Calculated properties

Task: estimate the r2SCAN+rVV10 result for the etch step *Ga + *AsH2 + HBr(g) → *Ga-Br + AsH3(g) (HBr turning AsH2 into AsH3; once the site has reacted with 1 HBr) on GaAs(110), with one OH on each top Ga and one H on each top As (1.35 nm² cell) (remark: the surface is metastable, as it has a lower form).
Answer: equilibrium length of the newly formed Ga-Br bond in the optimized product structure 2.51 angstrom